crystal	symmetry	system	method	result
La₆TeO₁₂	R-3	temperature: 900, bands: hse06, carriers: electrons, doping: 19	AMSET without the carriers' screening of phonons (r2SCAN's bands fitted to HSE06's, with spin-orbit coupling)	thermoelectric power from AMSET for 10¹⁹ electrons/cm³ at 900 K -409 μV K⁻¹; peak n-type thermoelectric power factor S²σ at 900 K from AMSET 1.1 μW/(cm K²); maximum n-type power factor along the best axis at 900 K (AMSET) 1.2 μW/(cm K²); AMSET peak σS² along the most favourable axis divided by σS² along the least favourable axis at equal n-type doping and 900 K 1.6; peak n-type ZT at 900 K with an assumed lattice thermal conductivity 0.09
2H-GaSb	-	temperature: 900, carriers: electrons, doping: 19	AMSET, without screening, in r2SCAN with spin-orbit coupling	thermoelectric power from AMSET for 10¹⁹ electrons/cm³ at 900 K -216 μV K⁻¹
Ba2ZnMoO6	Fm-3m	temperature: 900, bands: hse06, carriers: electrons, doping: 19	AMSET without the carriers' screening of phonons (r2SCAN's bands fitted to HSE06's, with spin-orbit coupling)	thermoelectric power from AMSET for 10¹⁹ electrons/cm³ at 900 K -554 μV K⁻¹; peak n-type thermoelectric power factor S²σ at 900 K from AMSET 3.6 μW/(cm K²); maximum n-type power factor along the best axis at 900 K (AMSET) 3.6 μW/(cm K²); AMSET peak σS² along the most favourable axis divided by σS² along the least favourable axis at equal n-type doping and 900 K 1.0; peak n-type ZT at 900 K with an assumed lattice thermal conductivity 0.29
Cu2WSe4	I-42m	temperature: 900, bands: hse06, carriers: electrons, doping: 19	AMSET without the carriers' screening of phonons (r2SCAN's bands fitted to HSE06's, with spin-orbit coupling)	thermoelectric power from AMSET for 10¹⁹ electrons/cm³ at 900 K -619 μV K⁻¹; peak n-type thermoelectric power factor S²σ at 900 K from AMSET 9.8 μW/(cm K²); maximum n-type power factor along the best axis at 900 K (AMSET) 12.6 μW/(cm K²); AMSET peak σS² along the most favourable axis divided by σS² along the least favourable axis at equal n-type doping and 900 K 2.9; peak n-type ZT at 900 K with an assumed lattice thermal conductivity 0.74
scheelite-type PbWO₄	-	temperature: 900, bands: hse06, carriers: electrons, doping: 19	AMSET without the carriers' screening of phonons (r2SCAN's bands fitted to HSE06's, with spin-orbit coupling)	thermoelectric power from AMSET for 10¹⁹ electrons/cm³ at 900 K -550 μV K⁻¹; peak n-type thermoelectric power factor S²σ at 900 K from AMSET 4.0 μW/(cm K²); maximum n-type power factor along the best axis at 900 K (AMSET) 5.6 μW/(cm K²); AMSET peak σS² along the most favourable axis divided by σS² along the least favourable axis at equal n-type doping and 900 K 6.0; peak n-type ZT at 900 K with an assumed lattice thermal conductivity 0.33
Cu₃WSbTe₃	R3m	temperature: 900, bands: hse06, carriers: electrons, doping: 19	AMSET without the carriers' screening of phonons (r2SCAN's bands fitted to HSE06's, with spin-orbit coupling)	thermoelectric power from AMSET for 10¹⁹ electrons/cm³ at 900 K -444 μV K⁻¹; maximum n-type power factor along the best axis at 900 K (AMSET) 33.6 μW/(cm K²); AMSET peak σS² along the most favourable axis divided by σS² along the least favourable axis at equal n-type doping and 900 K 1.1
Sc₃InO₆	R3	temperature: 900, bands: hse06, carriers: electrons, doping: 19	AMSET without the carriers' screening of phonons (r2SCAN's bands fitted to HSE06's, with spin-orbit coupling)	thermoelectric power from AMSET for 10¹⁹ electrons/cm³ at 900 K -335 μV K⁻¹; peak n-type thermoelectric power factor S²σ at 900 K from AMSET 2.0 μW/(cm K²); maximum n-type power factor along the best axis at 900 K (AMSET) 2.2 μW/(cm K²); AMSET peak σS² along the most favourable axis divided by σS² along the least favourable axis at equal n-type doping and 900 K 1.2; peak n-type ZT at 900 K with an assumed lattice thermal conductivity 0.16